formula	space group	case	functional	remark	result	measured
tetragonal Tl2ZnGeSe4	I-42m, no. 121	-	PET-OMAD-S (machine-learned potential)	-	elastic constant C44 11.39 GPa	-
CdHgS2	P3m1	As substituting for S (next to 1 Cd and 3 Hg), 1 in 18	PBEsol	-	substitution energy 1.59 eV	-
hcp scandium	-	-	vdW-DF-C09	-	density of states within about 0.4 eV of the Fermi level 1.771 states/eV per atom	-
rhombohedral potassium tetraselenoantimonate	R3c, no. 161	-	PBE	doubtful: it includes the strain energy of another functional's geometry	formation energy -0.84 eV/atom	-
trigonal MgZn2Se3	P3m1, no. 156	(11-20) face, 8.1 Å thick film	PBEsol	-	ionization energy 5.87 eV	-
CsKBr2	P4/mmm	-	LDA	doubtful: it includes the strain energy of another functional's geometry	energy of mixing from KBr and CsBr in the Pm-3m structure 29.73 meV/atom	-
Ta4N5	I4/m	(001) surface, 4.3 Å film	PBE	-	work function 3.03 eV	-
tetragonal magnesium fluoride	-	Mg-site Sb (Sb_Mg), biaxial ε∥ = -2.4% on (001), doping level 1/8	PBEsol	-	net spin moment of the cell 1 μB; largest spin moment on one atom 0.346 μB	-
brannerite-type thorium titanate	-	(010) face, 5.7 Å thick film	r²SCAN	-	mean distance to the nearest neighbour 1.891 Å; distance between the film's outermost nuclei 4.646 Å; shortest distance between two atoms 1.734 Å	-
hexagonal AgAl	P-6m2, no. 187	(11-20) face, 4.4 Å thick film	WC	doubtful: it includes the strain energy of another functional's geometry	surface energy 1.28 J/m2	-
trigonal Al2Cu	P-3m1, no. 164	(10-10) face, 12.3 Å thick film	PBEsol	-	work function 4.12 eV	-
monoclinic W2Mo3S3Se7	Cm, no. 8	2D slab, 1 ML	optB88-vdW	doubtful: it includes the strain energy of another functional's geometry	formation energy -0.66 eV/atom	-
monoclinic TaVO5	P21/m, no. 11	(010) face, 5.6 Å thick film	r²SCAN	-	ionization energy 7.25 eV	-
orthorhombic hafnia	Pca21, no. 29	(100) face, 5.2 Å thick film	HSE06@PBE	-	calculated band gap 5.85 eV	bulk HfO2 (phase not stated): band gap = 5.9 eV
cubic MnPtSb	F-43m, no. 216	(110) face, 6.6 Å thick film	PBE	-	mean distance to the nearest neighbour 2.638 Å; distance between the film's outermost nuclei 4.771 Å; shortest distance between two atoms 2.553 Å	-
zinc-blende SiGe	F-43m	-	LDA	-	volume 20.6 Å³/atom	-
monoclinic aluminum monoselenide	C2/m, no. 12	2D slab, 2 monolayers	MACE-MPA-0+D3(BJ) (machine-learned potential)	-	cleavage energy 0.29 J/m2	-
monoclinic CoCuTe4	P21/c, no. 14	(001) face, 9.5 Å thick film	vdW-DF	doubtful: it includes the strain energy of another functional's geometry	surface energy 0.24 J/m2	-
chalcopyrite CuInSe2	I-42d	(110) surface, 6.1 Å film	PBE	doubtful: it includes the strain energy of another functional's geometry	surface energy 0.30 J/m2	-
trigonal Mg3H4O5	P-3m1, no. 164	neutral missing Mg atom (v_Mg) (site 2 of 2), 48-atom supercell	rev-vdW-DF2	-	mean outward shift of the defect site's first shell of neighbours 0.168 Å; largest shift of a host atom 0.279 Å	-
orthorhombic tantala	Pmmn, no. 59	(010) face, 19.5 Å thick film	HSE06@PBE	-	electron affinity 3.91 eV	Ta2O5 (phase not stated): electron affinity = 3.3 eV
monoclinic Ni3ZnPt2	C2/m, no. 12	-	PET-OMat-S (machine-learned potential)	-	formation energy -0.18 eV/atom	-
orthorhombic ordered RuP0.5As0.5	Pmn21, no. 31	(010) face, 11.2 Å thick film	PBEsol	-	density of states within about 0.2 eV of the Fermi level 0.820 states/eV per atom	-
cubic BaPtSi	P213, no. 198	(001) face, 9.9 Å thick film	PBE	doubtful: it includes the strain energy of another functional's geometry	surface energy 0.98 J/m2	-
cubic ordered GaSb0.25As0.75	P-43m, no. 215	neutral Ga-on-As antisite defect (Ga_As), 32-atom cell, μi = μi(pure element)	WC	doubtful: it includes the strain energy of another functional's geometry	formation energy 1.65 eV	-
Ir3Al	Pm-3m	neutral Ir-on-Al antisite, 32-atom cell	r²SCAN	-	mean outward shift of the defect site's first shell of neighbours -0.011 Å; largest shift of a host atom 0.011 Å	-
rhombohedral SnGeSSe	R3m, no. 160	(11-20) face, 8.0 Å thick film	HSE06@PBE	-	calculated smallest direct gap 1.290 eV	-
HfZr3Al12	Amm2	-	PBE	-	density of states within about 0.4 eV of the Fermi level 0.291 states/eV per atom; energy of mixing from ZrAl3 and HfAl3 in the Fmmm structure 0.005 meV/atom	-
trigonal InGaAlP3	P3m1, no. 156	Al-site Si (Si_Al) (site 1 of 2), on 1 of 6 sublattice sites	LDA	-	substitution energy 1.84 eV	-
Sn3CGe2	P3m1	neutral Sn vacancy (next to 1 C), 24-atom cell	PBEsol	doubtful: the result may have an error that comes from the set-up or the analysis	mean outward shift of the defect site's first shell of neighbours -0.105 Å	-
cuprite copper(I) oxide	-	(111) face, 7.5 Å thick film	PET-OMAD-S (machine-learned potential)	-	surface energy 0.87 J/m2	-
tetragonal WRuO4	P-421m, no. 113	(001) face, 11.3 Å thick film	PBEsol	-	ionization energy 5.30 eV	-